Simulation summary

We ran RPBE on clean TaC(100) with adsorbed O$_{2}$ (coverage 0.78 per nm², reacted: split into 2 × O (on Ta), 1 O-O bond opened) (remark: the same calculation in r2SCAN+rVV10 missed its lab check; other products may be lower) and found that its reactive adsorption energy E$_{ads}$ vs. gas-phase adsorbate (more negative = stronger binding) is -5.63 eV.
When EtOH adsorbed on bare 4H-SiC(11-20) (coverage 0.93 per nm², reacted: split into C2H5O (on Si) and H (on C), 1 O-H bond opened) is calculated with RPBE-D3//r2SCAN+rVV10 (remark: the same calculation in r2SCAN+rVV10 missed its lab check; other products may be lower), the reactive adsorption energy E$_{ads}$ vs. gas-phase adsorbate (more negative = stronger binding) is -3.14 eV.
When TaF5 adsorbed on bare monoclinic HfO2(-111) (coverage 0.76 per nm², reacted: split into TaF4 (on Hf and O) and F (on Hf), 1 Ta-F bond opened) is calculated with HSE06-D3//r2SCAN+rVV10 (remark: not checked against measurements; counts from the monomer, though the vapour can be largely dimers; other products may be lower), the reactive adsorption energy E$_{ads}$ vs. gas-phase adsorbate (more negative = stronger binding) is -4.07 eV.
When Si$_{2}$H$_{6}$ on the bare (0001) facet of hexagonal La$_{2}$O$_{3}$ (coverage 0.83 per nm², reacted: split into SiH3 (on O) and SiH3 (on La), 1 Si-Si bond opened) is calculated with RPBE-D3//r2SCAN+rVV10 (remark: not checked against measurements; other products may be lower), the reactive adsorption energy E$_{ads}$ vs. gas-phase adsorbate (more negative = stronger binding) is -0.55 eV.
When acetylacetone (enol) adsorbed on bare rutile GeO2(110) (coverage 0.93 per nm², reacted: split into C5H7O2 (on Ge) and H (on O), 1 O-H bond opened) is calculated with rev-vdW-DF2//r2SCAN+rVV10 (remark: depends on the slab's thickness; other products may be lower), the reactive adsorption energy E$_{ads}$ vs. gas-phase adsorbate (more negative = stronger binding) is -2.07 eV.
We ran HSE06-D3//r2SCAN+rVV10 on atomic N adsorbed on hydroxylated α-Al2O3(0001), with 5.1 terminal OH and 5.1 bridging OH per nm² (coverage 0.73 per nm², reacted: NH (with H from the surface, on Al and O)) (remark: not checked against measurements; other products may be lower) and found that its reactive adsorption energy E$_{ads}$ vs. gas-phase adsorbate (more negative = stronger binding) is -1.69 eV.
We ran rev-vdW-DF2//r2SCAN+rVV10 on Zr(NEtMe)4 adsorbed on fluorinated rutile SnO2(110), with 4.7 terminal F and 4.7 bridging F per nm² (coverage 0.58 per nm², reacted: its Zr on 2 F, rearranged, and in the adsorbate 1 N-N bond formed) (remark: not checked against measurements; electrons probably enter the slab's conduction band, so it's sensitive to the cell and method; depends on the slab's thickness; other products may be lower) and found that its reactive adsorption energy E$_{ads}$ vs. gas-phase adsorbate (more negative = stronger binding) is -4.11 eV.
We ran HSE06-D3//r2SCAN+rVV10 on W(NtBu)2(NMe2)2 adsorbed on bare rutile TiO2(110) (coverage 0.65 per nm², reacted: split into WC10H24N3 (on O and Ti) and C2H6N (on Ti), 1 W-N bond opened) (remark: not checked against measurements; depends on the slab's thickness; other products may be lower) and found that its reactive adsorption energy E$_{ads}$ vs. gas-phase adsorbate (more negative = stronger binding) is -3.23 eV.